Simulation summary

r2SCAN+rVV10 gives the reaction O-H* + O-Zr(OH)3* → (O)2Zr(OH)2* + H2O (condensation; following O-H* + ZrCl4 → O-ZrCl3* + HCl and then O-ZrCl3* + H2O → O-ZrCl2(OH)* + HCl and then O-ZrCl2(OH)* + H2O → O-ZrCl(OH)2* + HCl and then O-ZrCl(OH)2* + H2O → O-Zr(OH)3* + HCl; the grafted Zr is bonded to one O and one OH of the surface) on amorphous SiO2 with 4.1 OH per nm² (1.45 nm² cell) (remark: one patch of a glass that a learned potential made) a TS bond length of the new H-O bond of 1.17 Å, a TS bond length of the new Zr-O bond of 2.59 Å, a TS bond length of the scissile O-H bond of 1.25 Å, a TS bond length of the scissile Zr-O bond of 2.16 Å and a lower bound on the magnitude of the TS imaginary frequency of 544 cm^-1.
r2SCAN+rVV10 gives the reaction O-H* + O-Ga(OH)2* → (O)2Ga(OH)* + H2O (condensation; following O-H* + GaMe3 → O-GaMe2* + CH4 and then O-GaMe2* + H2O → O-GaMe(OH)* + CH4 and then O-GaMe(OH)* + H2O → O-Ga(OH)2* + CH4; the grafted Ga is bonded to one O and one OH of the surface) on hydroxylated β-Ga2O3(010), with 5.8 terminal OH and 5.8 bridging OH per nm² (1.37 nm² cell) a d(H–O) at the TS (bond formed) of 1.30 Å, a d(Ga–O) at the TS (bond formed) of 1.87 Å, a TS bond length of the O–H bond that is cleaved of 1.14 Å, a TS bond length of the Ga–O bond that is cleaved of 1.93 Å and a lower bound on ν_imag at the transition state of 126 cm^-1.